Simulation summary

crystal; space group; case; theory; remark; result
Rh6PtGa; No. 12; neutral platinum vacancy defect, vs. pure elements, 32 atoms/cell; vdW-DF2; doubtful: it includes the strain energy of another functional's geometry; E_form -0.28 eV
Sr2Pd3AlSi4; No. 115; -; HSEsol; -; N(E) within ~0.4 eV of EF 0.306 states/eV per atom
Pt; Fm-3m; (111) surface, 9.0 Å film; PBEsol; -; N(E) within ~0.2 eV of EF 1.873 states/eV per atom
La5PbSiO12; No. 5; -; PBEsol; doubtful: the cell and its end members may not have kept one structure; energy of mixing ΔE_mix (reference states: La5Pb2O12 and La5Si2O12, both in space group C2/m) -12.41 meV/atom
δ-Sb2Te; -; iron at the antimony position (site 2 of 3), 1-in-24 replacement; HSE12s; -; "total magnetic moment per cell 4.041 μ_B; maximum site-projected spin moment 3.701 μ_B"
Mg2Zn2STe3; Pm; As substituting for S, 1 in 4; PBEsol; -; energy of substitution 2.42 eV
YSc5S6; C2/m; neutral Y-on-Sc antisite (site 2 of 3), 36-atom cell, from the pure elements; PBEsol; -; E_form -0.17 eV
Ni6Zn2C; No. 225; neutral antisite nickel on the zinc sublattice, vs. pure elements, 36 atoms/cell; PET-OMat-S (machine-learned potential); -; E_form 1.19 eV
Cu3Au-type MnPt3; -; gallium at the platinum position, 1-in-24 replacement; PBEsol; -; "N(E) within ~0.4 eV of EF 0.754 states/eV per atom; DOS spin polarization near EF 40.91 %; total magnetic moment per cell 33.69 μ_B; maximum site-projected spin moment 3.791 μ_B"
WPt2Ni2; No. 12; neutral interstitial hydrogen atom, vs. pure elements, 30 atoms/cell; r2SCAN+rVV10; -; E_form 0.27 eV
BaCa2Mg9; No. 12; tin at the magnesium position (site 2 of 3), 1-in-27 replacement; PET-OMat-S (machine-learned potential); -; energy of substitution -0.70 eV
blossite (copper pyrovanadate); -; (010) slab, 10.2 Å thick film; HISS; "not the ground state; doubtful: it includes the strain energy of another functional's geometry"; E_surf 0.45 J m-2